Calculated properties

formula & symmetry & method & result \\
\hline
tetragonal bismuth scandium oxide BiSc$_2$O$_2$ & I4/mmm, No. 139 & r²SCAN & field gradient Vzz (Bi) -73.2 ×10²¹ V/m²; field gradient's asymmetry (Bi) 0.00; quadrupole coupling size (Bi) 747 MHz; highest NQR line (Bi) 125 MHz; field gradient Vzz (Sc) 3.60 ×10²¹ V/m²; field gradient's asymmetry (Sc) 0.00 \\
orthorhombic yttrium gold sulfide Y$_3$AuS & Pnma, No. 62 & r2SCAN+rVV10 & field gradient Vzz (S) 0.72 ×10²¹ V/m²; field gradient's asymmetry (S) 0.91; quadrupole coupling size (S) 1.22 MHz; highest NQR line (S) 0.686 MHz \\
triclinic C$_{30}$H$_{40}$CoN$_6$ & P-1, No. 2 & r2SCAN+rVV10 & field gradient Vzz (Co) -12.1 ×10²¹ V/m²; field gradient's asymmetry (Co) 0.18; quadrupole coupling size (Co) 122 MHz; highest NQR line (Co) 26.1 MHz \\
Sr5TaN5 & Pbcm & r²SCAN & field gradient Vzz (Ta) -14.9 ×10²¹ V/m²; field gradient's asymmetry (Ta) 0.40; quadrupole coupling size (Ta) 1143 MHz; highest NQR line (Ta) 241 MHz \\
orthorhombic Hf$_2$Ti$_3$Zn$_3$ intermetallic & Pmmm, No. 47 & r²SCAN & field gradient Vzz (Hf) 2.01 ×10²¹ V/m²; field gradient's asymmetry (Hf) 0.21; quadrupole coupling size (Hf) 164 MHz; highest NQR line (Hf) 35.0 MHz \\
triclinic K$_2$Pu$_3$O$_{14}$Te$_2$ & P-1, No. 2 & r2SCAN+U & field gradient Vzz (K) -0.95 ×10²¹ V/m²; field gradient's asymmetry (K) 0.71; quadrupole coupling size (K) 1.39 MHz; highest NQR line (K) 0.751 MHz; field gradient Vzz (Te) -46.7 ×10²¹ V/m²; field gradient's asymmetry (Te) 0.23 \\
tetragonal CrMn$_2$Ni$_9$ intermetallic & P4/mmm, No. 123 & r²SCAN & field gradient Vzz (Cr) 1.70 ×10²¹ V/m²; field gradient's asymmetry (Cr) 0.00; quadrupole coupling size (Cr) 6.17 MHz; highest NQR line (Cr) 3.09 MHz; field gradient Vzz (Mn) 0.24 ×10²¹ V/m²; field gradient's asymmetry (Mn) 0.00 \\
triclinic FeSi$_4$P$_4$ & P1, No. 1 & r²SCAN & field gradient Vzz (Fe) 2.49 ×10²¹ V/m²; field gradient's asymmetry (Fe) 0.28 \\